When triclinic Pb₃FeF₉·H₂O in P-1 is calculated with r²SCAN+U and HSE06, the frequency of the strongest IR mode is 3494 1/cm, the integrated molar absorption coefficient of the strongest IR band is 969 km/mol, the combined IR intensity of all vibrational modes is 7068 km/mol and the highest polar LO phonon frequency is 3612 1/cm. We ran r²SCAN+rVV10 and r²SCAN on trigonal ErAgP₂Se₆ in P-31c and found that its frequency of the strongest IR mode is 435 1/cm, its integrated molar absorption coefficient of the strongest IR band is 1215 km/mol, its combined IR intensity of all vibrational modes is 1792 km/mol and its highest polar LO phonon frequency is 454 1/cm. We ran DFT-r2SCAN on TaRuAs in F-43m and found that its frequency of the strongest IR mode is 244 1/cm, its integrated molar absorption coefficient of the strongest IR band is 1780 km/mol, its combined IR intensity of all vibrational modes is 1925 km/mol and its highest polar LO phonon frequency is 305 1/cm. When monoclinic AgFeP₂O₇ in P2₁/c is calculated with r²SCAN+U and HSE06, the frequency of the strongest IR mode is 1087 1/cm, the integrated molar absorption coefficient of the strongest IR band is 2061 km/mol, the combined IR intensity of all vibrational modes is 10027 km/mol and the highest polar LO phonon frequency is 1245 1/cm.